Computed values

HfTiS4, sheet, +3% biaxial strain in its plane
functional: DFT-PBEsol
ionization potential: 6.34 eV

MoS₂ (molybdenum disulfide), free-standing 2D crystal, +1.5% uniaxial strain in its plane, at right angles to a shortest lattice vector, other dimensions held
functional: SCAN
ionization potential: 6.12 eV

H2FeO2, sheet, -1% biaxial strain in its plane
functional: DFT-r2SCAN
ionization potential: 1.18 eV

InSbSeTe₂, free-standing 2D crystal
functional: DFT-PBEsol
ionization potential: 5.09 eV

GeSb₂Te₄ (GST124), free-standing 2D crystal
functional: DFT-HSE06
ionization potential: 5.25 eV

SnSSe, free-standing 2D crystal
functional: DFT-PBE
ionization potential: 6.20 eV

GeSe (germanium selenide), free-standing 2D crystal, +2.25% biaxial strain in its plane
functional: r2SCAN+rVV10
ionization potential: 5.11 eV

SnBrI, free-standing 2D crystal, on the lattice of PbBrI
functional: PW91
remark: doubtful
ionization potential: 5.97 eV